Calculated properties

Formula, Space group, System, Method, Remark, Result
GeTe, -, "(11-20) surface slab, thickness: approx. 8 Å", DFT-PBE, -, CBM depth below vacuum 4.07 eV
GdCuAl3 (100) surface, "I4mm, #107", 8.3 Å thick film, DFT-PBEsol, -, "near-Fermi-level density of states (DOS, window half-width ≈ 0.2 eV) 0.640 states/eV per atom; spin polarization around the Fermi energy -19.90 %; largest atomic spin magnetic moment 6.842 Bohr magnetons"
MoSe2, -, nanosheet, AM05, -, ionization potential (IP) 5.30 eV
HfZrS4, "P21/m, #11", "antimony dopant on a zirconium site, substituted fraction x = 1/4", DFT-r2SCAN, doubtful: it includes the strain energy of another functional's geometry, energy of substitution 5.51 eV